InAl3N2P2 (space group P3m1) by PBEsol -> bulk modulus 106 GPa
Ti2Ni5Pd (space group I4/mmm, No. 139) by PBEsol -> bulk modulus 214 GPa
Cs3K3TeS2Se3 (space group R3, No. 146) by PET-MAD-S 1.6 (machine-learned potential) -> bulk modulus 15 GPa
SrCu3O4 (space group Cmmm) by PBEsol (remark: doubtful) -> bulk modulus 94 GPa
W3Mo3Al2 (space group P-4m2) by PBEsol -> bulk modulus 247 GPa
Y2TeH4 (space group R-3m, No. 166) by MACE-MPA-0 (machine-learned potential) -> bulk modulus 75 GPa
AuAsTe (space group Cm, No. 8) by HSE06+D3(BJ) -> bulk modulus 56 GPa
Ag8SeF6 (space group R-3) by PBEsol -> bulk modulus 40 GPa
Au2Al (space group Fm-3m, No. 225) by r²SCAN -> bulk modulus 119 GPa
AlGaTe3 (space group Cmc21, No. 36) by PET-OMat-S+D3(BJ) (machine-learned potential) -> bulk modulus 31 GPa
YCo2SiSb (space group I4mm) by SevenNet-l3i5 (machine-learned potential) -> bulk modulus 118 GPa
Fe2SnGe (space group P4/mmm, No. 123) by LDA -> bulk modulus 196 GPa
YSc2AlN4 (space group R3m, No. 160) by PET-OMAD-S (machine-learned potential) -> bulk modulus 196 GPa
TaNbPd2 (space group P4/mmm, No. 123) by PBEsol -> bulk modulus 222 GPa
BaSiN2 (space group I-42d, No. 122) by PBEsol -> bulk modulus 140 GPa
Mg4AuIn (space group I422, No. 97) by HSE06 -> bulk modulus 49 GPa
CdZn4SSe4 (space group R3m) by PET-OMat-S (machine-learned potential) -> bulk modulus 54 GPa
Cs2Rb2Li2BiSb (space group Pm, No. 6) by PBEsol -> bulk modulus 13 GPa
Rb2Mg2PSb (space group P4mm, No. 99) by PBEsol -> bulk modulus 24 GPa
SrAl2O4 (space group Fd-3m) by rigid-ion Morse (force field) -> bulk modulus 162 GPa
Au3Zn (space group P-6m2, No. 187) by HSE06 -> bulk modulus 133 GPa
TiPd7 (space group Fm-3m, No. 225) by HSE06 -> bulk modulus 184 GPa
Nb6IrPt (space group Pm-3) by r²SCAN -> bulk modulus 227 GPa
Sr2TeBr2 (space group R-3m, No. 166) by rVV10 -> bulk modulus 21 GPa
B2PSb (space group R3m, No. 160) by r²SCAN -> bulk modulus 128 GPa
Fe2Co4AlGaC2 (space group I4/mmm, No. 139) by MACE-MPA-0 (machine-learned potential) -> bulk modulus 204 GPa
Ti2ZnGe (space group I4/mmm, No. 139) by PBEsol -> bulk modulus 133 GPa
CaAl2S4 (space group R-3m, No. 166) by HSE06+D3(BJ) -> bulk modulus 47 GPa
MnZnS2 (space group P-4m2, No. 115) by rVV10 -> bulk modulus 30 GPa
Sc4Zn3Si (space group R-3m, No. 166) by PBEsol -> bulk modulus 88 GPa
Ca4Au4As3P (space group Fmm2) by PET-OMAD-S (machine-learned potential) -> bulk modulus 69 GPa
CuHg2BSe4 (space group I-4) by MACE-MPA-0 (machine-learned potential) -> bulk modulus 57 GPa